Simulation summary

beta-BiAsO$_{4}$
functional: r2SCAN meta-GGA
lowest optical phonon at the zone centre (negative if imaginary): 77.30 cm⁻¹

LiNbIrTl (space group F-43m)
functional: DFT (PBEsol)
formation energy: -0.19 eV per atom

LaLu3O6 (space group Pmn21)
functional: r2SCAN meta-GGA
longest distance from O to its first shell of neighbours: 2.961 Å

CuInTeS (space group Cc, #9)
functional: DFT (PBEsol)
bulk modulus: 61 GPa

TaIn (space group P2$_{1}$3, #198)
functional: WC
density of states within about 0.2 eV of the Fermi level: 0.882 states/eV per atom

Gd$_{3}$ScO (space group Pm$\bar{3}$m, #221), at p = 1.5 GPa
functional: DFT (PBEsol)
remark: not the ground state; without LO-TO splitting
highest zone-center phonon: 339 cm⁻¹

Sn2PbSi (space group P3m1), at 3 GPa
functional: HSE06 hybrid DFT
density of states within about 0.2 eV of the Fermi level: 0.103 states/eV per atom

YAu$_{2}$Mg$_{2}$ (space group I4/mmm, #139)
functional: DFT (PBEsol)
calculated band gap: 0.00 eV

KCl (space group Cmcm, #63)
functional: DFT (PBEsol)
static dielectric constant: 3.9
lab value: KCl (face-centered cubic, Fm-3m): static permittivity = 4.68 (at 1 MHz)

ordered Zr$_{0.75}$Ti$_{0.25}$N (space group Pmm2, #25)
functional: LDA (VWN)
density of states within about 0.2 eV of the Fermi level: 0.292 states/eV per atom

CaMgAu$_{2}$ (space group P4/mmm, #123), applied [100]–[001] shear of +3.6%
functional: DFT (PBEsol)
density of states within about 0.2 eV of the Fermi level: 0.392 states/eV per atom
mean Fermi velocity: 8.281 10⁵ m/s
energy relative to the unstrained cell: 2.297 meV/atom
shear stress: 1.086 GPa

CaAg$_{2}$Au$_{3}$ (space group R3m, #160)
functional: PET-OMAD-S (machine-learned potential)
volume: 19.2 Å³ per atom